Computed values

orthorhombic Ti8CN3 (C222, no. 21)
functional: PBEsol
energy of formation: -1.3 eV/atom

trigonal Zn2SSe (11-20) surface (P3m1, no. 156), 5.8 Å thick film
functional: PBEsol
ionization energy: 6.1 eV

cubic CaZnCr4S8 (F-43m, no. 216)
functional: PBE
density: 3.456 g/cm³
mean distance to the nearest neighbour: 2.415 Å
lattice constant a: 10.31 Å
mean distance from Zn to its 4 nearest neighbours: 2.428 Å
mean distance from Ca to its 4 nearest neighbours: 2.580 Å

InGaN2, (11-20) film, about 8 Å thick (on the ordered crystal's own axes), with Y for the outermost In
functional: r2SCAN
ionization energy: 3.7 eV

WTiO4 (Imm2), (100) surface, 4.0 Å film
functional: r2SCAN
work function: 3.7 eV

CaSnO3 (R-3), (0001) surface, 15.2 Å film
functional: PBEsol
electron affinity: 1.3 eV

vysotskite (PdS) (P42/m), As substituting for S, 1 in 16
functional: PBE
remark: doubtful: the moment doesn't fit the electron count, so bands are partly filled on this k-mesh
net spin moment of the cell: 0.568 μB
largest spin moment on one atom: 0.117 μB

hexagonal Sr3CrN3 (0001) surface (P63/m, no. 176), 7.9 Å thick film
functional: PBE
remark: doubtful
density of states within about 0.2 eV of the Fermi level: 0.329 states/eV per atom

rhombohedral GaAlAsBi (11-20) surface (R3m, no. 160), 12.6 Å thick film
functional: PET-OMat-S (machine-learned potential)
surface energy: 0.3 J/m2

orthorhombic Y2AlSi2 (100) surface (Immm, no. 71), 6.1 Å thick film
functional: PBE
work function: 3.6 eV

trigonal In5GaP6 (P3m1, no. 156)
functional: PBE
lattice constant a: 4.159 Å
lattice constant c: 20.39 Å

hexagonal Zr3SiC4 (P63mc, no. 186)
functional: PET-OMat-S (machine-learned potential)
shear modulus (Hill average): 57.79 GPa
Young's modulus (Hill average): 155.0 GPa
elastic constant C11: 239.6 GPa
elastic constant C12: 172.9 GPa
elastic constant C13: 95.23 GPa
elastic constant C33: 261.6 GPa